First-principles data

8H-SiC (P6_3mc, hexagonal), +1% uniaxial strain along [1-100], other dimensions held / GGA-PBE / calculated bandgap energy 1.73 eV [experiment: unstrained SiC (8H, P63mc): band gap 2.86 eV (indirect, exciton gap)]
KNdTe2 (R-3m, rhombohedral) / GGA-PBE / magnetization M 0.75 μ_B/atom